Simulation summary

Mn4GaAl (Cmmm), -1.2% biaxial strain in the (001) plane by r²SCAN → volume 11 Å³ per atom